First-principles data

At the rev-vdW-DF2 level, BaIn2O4 (I41/amd) shows a formation enthalpy of -2.05 eV atom⁻¹. According to PET-OMat-S (machine-learned potential), GeSi$_4$C$_4$Sn (No. 156) (remark: without LO-TO splitting) has a highest Γ-point phonon frequency of 838 1/cm. According to rigid-ion Morse (force field), ZnMgO$_2$ (No. 160) (-4.5% strain along [11$\bar{2}$0], no Poisson relaxation) has an energy relative to the unstrained structure of 16.11 meV atom⁻¹ and a uniaxial stress σ (positive in tension) of -9.934 GPa. According to DFT-HSE06, CaO$_2$ (No. 63) ((001) in-plane biaxial strain of +3%, no out-of-plane cell relaxation) has an avg. NN distance r$_{NN}$ of 1.799 Å, a distance from calcium to the closest atom in its first coordination shell of 2.415 Å and a longest Ca bond length in the first coordination shell of 2.461 Å.